Computed values

r2SCAN with half a core hole predicts that an O atom (neighbours Ga at 1.81 Å (which has 4 O), Ga at 1.84 Å (4 O), Zn at 2.01 Å (4 O)) in low-density a-InGaZnO4 model with ρ = 5.24 g·cm⁻³ (quenched structure 8, no defects, broadening of 1 eV, energy axis shifted so the ZnO peak matches experiment) (remark: such values missed their lab check; a learned potential made the glass) has a photon energy at which the O K-edge absorption cross section first reaches 0.25 Mb of 533.07 eV, a center of mass of the O K-edge XAS spectrum between 528 and 548 eV of 539.26 eV, a X-ray absorption peak energy E_p (O K edge, 1st of 3 peaks) of 535.3 eV, a photon energy of O K-edge absorption peak 2 of 3 of 536.9 eV and an E_peak (O K-edge absorption, peak 3 of 3) of 546.1 eV.

transition-state theory on HSE06-D3(BJ)//r2SCAN+rVV10 with a CCSD(T) cluster correction gives the reaction O-Ti(OEt)3* + H2O → O-Ti(OH)(OEt)2* + EtOH (co-reactant's ligand exchange; following O-H* + Ti(OEt)4 → O-Ti(OEt)3* + EtOH; the grafted Ti is bonded to one O of the surface) on α-cristobalite SiO2(101) with 4.9 single silanols per nm² (1.63 nm² cell) (remark: r2SCAN+rVV10 missed its lab check on barriers; the products lie above the transition state) a decadic logarithm of the rate of passage over the barrier (s⁻¹ per empty site) starting from gas at 1 Torr and 100 °C of 5.0, a decadic logarithm of the rate of passage over the barrier (s⁻¹ per empty site) starting from gas at 1 Torr and 200 °C of 4.3, a decadic logarithm of the rate of passage over the barrier (s⁻¹ per empty site) starting from gas at 1 Torr and 300 °C of 3.8, a decadic logarithm of the rate of passage over the barrier (s⁻¹ per empty site) starting from gas at 1 Torr and 400 °C of 3.4, a log10(k/s⁻¹) from the adsorbed state at 100 °C of 8.2 and a log10(k/s⁻¹) from the adsorbed state at 200 °C of 9.1.

DFT (r2SCAN) gives an O atom (bonded to 2 Ga and 1 Zn; 2.70 Å from the defect) at interstitial H (charge -1; as H on metal; nearest metals Zn at 1.7 Å, Ga at 1.7 Å, Ga at 2.8 Å, Ga at 3.0 Å and Ga at 3.4 Å) in amorphous Ga-Zn oxide (Ga:Zn = 2:1) (remark: not checked against measurements; a learned potential made the glass; usually not the lowest form at this charge; without the cell's charged background, about 0.2 eV higher per unit of positive charge; with the core hole its sign may differ) an initial-state contribution to the O 1s binding energy shift from the average over O atoms in the defect-free film of 0.18 eV and an initial-state oxygen 1s core-electron binding energy minus that of the same atom without the defect of -0.11 eV.

DFT (r2SCAN) predicts that substitutional Os on the Al site in corundum (aluminum oxide) (energetically preferred configuration in each charge state) (remark: not checked against measurements) has a ΔV_rel (q = +1, E_F = E_V) of 7.5 Å3 and a relaxation volume for q = +1, E_F at the CBM of 15.5 Å3.

TASK on r2SCAN geometries gives F_O-doped cubic SrTiO3 (Pm-3m) at 1.23% O-site occupancy (6.2×10^20 cm^-3) (neutral dopants in a periodic supercell, undoped r2SCAN lattice parameters, without SOC) (remark: the same calculation in HSE06 missed its lab check; forms that distort the whole host were lower) a Fermi energy referenced to the VBM of 2.896 eV, an electron effective mass from the plasma frequency of 0.766 m0 and an unscreened plasma frequency of 1.06 eV.

r2SCAN+rVV10 with HSE06 band edges gives substitutional W on the Sb site in stibnite (antimony sulfide) (4c site, 5 S neighbors, mean distance 2.70 Å, chemical potentials giving the lowest formation energy: Δμ(W) = -1.68 eV, Δμ(Sb) = 0 eV (elemental references)) (remark: not checked against measurements) an energy of formation for net charge +3 with the electron chemical potential at the VBM of -0.41 eV, an energy of formation for net charge +2 with the electron chemical potential at the VBM of 0.34 eV, an energy of formation for net charge +1 with the electron chemical potential at the VBM of 1.36 eV, an energy of formation for net charge 0 with the electron chemical potential at the VBM of 2.52 eV, an energy of formation for net charge -1 with the electron chemical potential at the VBM of 4.09 eV and an energy of formation for net charge -2 with the electron chemical potential at the VBM of 5.43 eV.

DFT (r2SCAN) predicts that cobalt disilicide (210) (Fm-3m, cubic) (fluorite (C1) structure, 15.4-Å slab relaxed in the (1×1) cell, d = 0.59 Å at the cut, Co outermost on one side, Si on the other, for the Co atom 0.70 Å deeper than the outermost atom on the Co-terminated side) (remark: r2SCAN probably overstates the clean faces' magnetism) has an outward displacement from the ideal bulk position of 0.00 Å, a lateral atomic relaxation from the bulk-truncated position of 0.19 Å, a QTAIM atomic charge of -1.10 e and a nearest Co–Si separation of 2.176 Å.

r2SCAN on r2SCAN+rVV10 geometries predicts that γ-InSe (R3m) with N on 6.25% of the Se sites (1.1×10²¹ cm⁻³) (bulk layered crystal, periodic array of neutral dopants, site beside 3 In (in its layer's upper half, along z), at the undoped r2SCAN+rVV10 lattice, site symmetry 3m, no spin-orbit coupling) (remark: not checked against measurements; another form is close in energy, and other methods may prefer it; its carriers are neither clearly free nor bound; the valence band edge is ill-defined) has an energy of the lowest minority-spin VBM-derived level relative to the undoped VBM of -0.684 eV, a lowest E_v sublevel spectral weight (minority spin) of 27 %, a shift due to doping of the second-lowest minority-spin level arising from the splitting of the valence band maximum (VBM) of 0.353 eV and a spectral weight of the second-lowest VBM-derived level (minority spin) of 64 %.